Computed values

r2SCAN + Landauer transport gives Cu at the Σ13 (431) symmetric tilt boundary with a [-111] tilt axis in bcc molybdenum (substituted for Mo, areal solute concentration 3.95 atoms/nm²) (remark: this method missed its lab check on pure metals' clean boundaries; may not be converged) a specific resistance added to the clean boundary's of 0.053 fΩ m², a specific resistance of 0.863 fΩ m², a mean electron reflection probability of 50.5 % and a Landauer conductance per area of 0.5851 ×10¹⁵ S/m².